DFT results

atomic F on the Si-terminated tetragonal WSi2(112) surface, the most weakly bound atom of an adsorbed layer of 9.7 F atoms/nm² (8 per cell), with the others left on the surface, most stable site / rev-vdW-DF2 (remark: metastable, as a structure with another adatom moved lies lower) / lowest of the three vibrational frequencies of F (host atoms fixed): 122 1/cm / F vibrational frequency (second highest of three modes, frozen lattice): 202 1/cm / vibrational wavenumber of F in the frozen host (highest of its three modes): 623 1/cm
fluorine interstitial in the subsurface region of Ti(0001), F: 1.9 at./nm², strongest-binding site ≤ 2.15 Å deep / rev-vdW-DF2 (remark: magnetic, but relaxed without spin) / lowest of the three vibrational frequencies of F (host atoms fixed): 301 1/cm / F vibrational frequency (second highest of three modes, frozen lattice): 327 1/cm / vibrational wavenumber of F in the frozen host (highest of its three modes): 329 1/cm
subsurface interstitial F in the ferromagnetic Ni(111) slab, weakest-bound of 5 F_ads per cell (10.5 nm⁻²) taken to its lowest-energy F_sub site ≤ 2.15 Å deep, the rest remaining F_ads / rev-vdW-DF2 / lowest of the three vibrational frequencies of F (host atoms fixed): 316 1/cm / F vibrational frequency (second highest of three modes, frozen lattice): 362 1/cm / vibrational wavenumber of F in the frozen host (highest of its three modes): 378 1/cm
F at a subsurface interstitial site of Si-terminated TaSi<sub>2</sub>(10-12), weakest-bound of 10 F_ads per cell (9.8 nm⁻²) taken to its lowest-energy F_sub site ≤ 2.15 Å deep, the rest remaining F_ads / rev-vdW-DF2 (remark: the layer reconstructs the surface, and other reconstructions may be lower; metastable, as a structure with a displaced host atom lies over 1 eV lower) / lowest of the three vibrational frequencies of F (host atoms fixed): 273 1/cm / F vibrational frequency (second highest of three modes, frozen lattice): 292 1/cm / vibrational wavenumber of F in the frozen host (highest of its three modes): 389 1/cm
activated complex for fluorine diffusion into the (210) face of TiSi terminated by silicon and titanium, axes b < c < a, the most weakly bound atom of an adsorbed layer of 5.1 F atoms/nm² (5 per cell), with the others left on the surface, between its most stable site on the surface and that up to 2.15 Å deep / rev-vdW-DF2 / lower of the two F vibrational frequencies perpendicular to the path (host atoms fixed): 339 1/cm / larger of the two fluorine normal-mode frequencies transverse to the reaction path with the host immobilized: 427 1/cm